{"formula": "aqueous [AsO(C6H4O2)]⁻", "case": "trigonal pyramidal, singlet, ligand bound by 2 phenolic O; ligand, in any protonation state: catecholate", "xc": "ωB97M-V/SMD//B3LYP-D4 with no outer waters", "Wiberg bond order from As to the ligand's phenolic O": 0.60, "Wiberg bond order from As to oxo": 1.23}